Computed values

- FeCoNi intermetallic (#10), (0 0 1) slab, film 18.2 angstroms in thickness: vdW-DF (remark: doubtful: it includes the strain energy of another functional's geometry) γ_surf 2.40 J/m2
- gallium aluminum antimonide Ga4AlSb5 (#44), (1 0 0) slab, film 6.5 angstroms in thickness: PBEsol+D3 (remark: doubtful: it includes the strain energy of another functional's geometry) γ_surf 0.75 J/m2
- dhcp Al (P63/mmc), (10-10) surface, 12.4 Å film: PBE+D3(BJ) γ_surf 1.23 J/m2 [measured: Al (Fm-3m): mean surface energy 0.98 J/m²]
- hexagonal zinc telluride (#186), (10-10) slab, film 7.5 angstroms in thickness: PET-OMAD-S (machine-learned potential) γ_surf 0.28 J/m2 [measured: ZnTe (F-43m): surface energy 0.56 J/m² ((110) face, fracture energy, fracture experiments)]
- cadmium mercury zinc selenide CdHgZnSe3 (#156), (11-20) slab, film 8.4 angstroms in thickness: PBEsol γ_surf 0.26 J/m2
- magnesium ruthenium nitride MgRuN2 (#160), (11-20) slab, film 6.5 angstroms in thickness: r2SCAN+rVV10 (remark: doubtful: it includes the strain energy of another functional's geometry) γ_surf 0.96 J/m2
- GaAlO3 (R-3), (10-11) surface, 4.0 Å film: optB88-vdW (remark: doubtful: it includes the strain energy of another functional's geometry) γ_surf 1.40 J/m2
- WPtNi intermetallic (#44), (1 0 0) slab, film 4.1 angstroms in thickness: PBEsol γ_surf 2.91 J/m2
- CsCl-type FeCo, (1 1 0) slab, film 6.0 angstroms in thickness: revPBE (remark: doubtful: it includes the strain energy of another functional's geometry) γ_surf 2.51 J/m2
- rutile NiF2 (P42/mnm), (001) surface, 6.1 Å film: MACE-MPA-0 (machine-learned potential) γ_surf 1.32 J/m2
- hafnium titanium nitride Hf2Ti3N5 (#71), (0 0 1) slab, film 15.3 angstroms in thickness: PBE (remark: doubtful: it includes the strain energy of another functional's geometry) γ_surf 2.87 J/m2
- beta-SrSi2 (I41/amd), (110) surface, 14.0 Å film: MACE-MPA-0 (machine-learned potential) γ_surf 0.67 J/m2
- Fe2S3 (R-3c), (0001) surface, 4.6 Å film: r2SCAN+rVV10 (remark: doubtful: it includes the strain energy of another functional's geometry) γ_surf 1.17 J/m2
- α-titanium (#194), (11-20) slab, film 4.4 angstroms in thickness: PBEsol (remark: doubtful: it includes the strain energy of another functional's geometry) γ_surf 2.27 J/m2 [measured: Ti (P63/mmc): mean surface energy 1.7 J/m²]
- α′-Ag3In (Pm-3m), (111) surface, 4.8 Å film: PBEsol γ_surf 0.79 J/m2
- vanadium niobium oxide VNbO4 (#119), (1 0 0) slab, film 5.8 angstroms in thickness: MACE-MPA-0 (machine-learned potential) γ_surf 0.84 J/m2
- B2 cobalt aluminide (#221), (1 1 0) slab, film 10.1 angstroms in thickness: PBEsol (remark: doubtful: it includes the strain energy of another functional's geometry) γ_surf 2.56 J/m2
- nickel disilicide (#140), (1 0 0) slab, film 11.0 angstroms in thickness: PBE (remark: doubtful: it includes the strain energy of another functional's geometry) γ_surf 1.13 J/m2
- D019 CdMg3, (0001) slab, film 10.1 angstroms in thickness: r2SCAN (remark: doubtful: it includes the strain energy of another functional's geometry) γ_surf 0.59 J/m2
- gold, (1 1 1) slab, film 7.2 angstroms in thickness: PBE γ_surf 0.70 J/m2 [measured: Au (Fm-3m): mean surface energy 1.37 J/m²]
- TaLi2SbN4 (#12), (0 1 0) slab, film 7.7 angstroms in thickness: PBE γ_surf 1.64 J/m2
- RuNiAl2 intermetallic (#123), (1 1 0) slab, film 4.2 angstroms in thickness: PBE γ_surf 2.03 J/m2
- tetragonal SrTiO3 (I4/mcm), (100) surface, 11.0 Å film: rigid-ion Morse (force field) (remark: doubtful) γ_surf 1.66 J/m2
- lead zinc sulfide PbZnS2 (#8), (0 1 0) slab, film 3.8 angstroms in thickness: PW91 (remark: doubtful: the cells may differ in a second way, such as a distortion that only some of them made, so their differences needn't come from the stated change) γ_surf 0.11 J/m2